First-principles data

| Compound | System | Theory | Remark | n_s(defect) − n_s(no defect) within the same atom's sphere |
|---|---|---|---|---|
| low-density amorphous structure of InGaZnO4 at 5.24 grams per cubic centimetre | Ga atom (with a share of the trapped electrons; neighbours O at 1.84, 1.86 and 2.02 Å; nearest metal In at 2.64 Å; 1.48 Å from the defect) at an O vacancy (charge 0; the missing O was bonded to 1 In, 1 Ga and 2 Zn; nearest metals Ga at 1.5 Å, In at 1.9 Å, Zn at 2.4 Å, Zn at 2.5 Å and Zn at 3.6 Å) | r2SCAN | a learned potential made the glass | 0.07 |